Calculated properties

VPt [P4/mmm], +1.5% biaxial strain in the (100) plane
functional: HSE12s
calculated bandgap: 0.00 eV

ZnSnAsSb [R3m]
functional: DFT-HSE06
calculated smallest direct gap: 0.586 eV

TlAgS [P-6m2]
functional: MACE-MPA-0 (machine-learned potential)
remark: without LO-TO splitting
maximum zone-center phonon frequency (no LO-TO splitting): 177 1/cm

La2Rh3Ge [R-3m]
functional: DFT-HSE06
volume: 18.8 A^3/atom

B2CSe [I-42d]
functional: MACE-MPA-0 (machine-learned potential)
Hill-averaged shear modulus G_H: 124.7 GPa
VRH-averaged elastic modulus E: 310.2 GPa
second-order elastic constant C11: 309.5 GPa
second-order elastic constant C12: 132.2 GPa
second-order elastic constant C13: 148.2 GPa
second-order elastic constant C33: 343.6 GPa

Pb2SnSe2Te [P-3m1], +1.5% equibiaxial strain in (10-10)
functional: DFT-r2SCAN
lowest ω_opt(Γ) (< 0 if imaginary): -52.43 1/cm

ZrCu2Ni2Ga [Imm2], +1% equibiaxial strain in (001)
functional: MN15-L
N(E) within ~0.2 eV of E_F: 0.723 states/eV per atom

TiAs2O6F2 [P-3]
functional: rVV10
ΔE_f: -1.96 eV per atom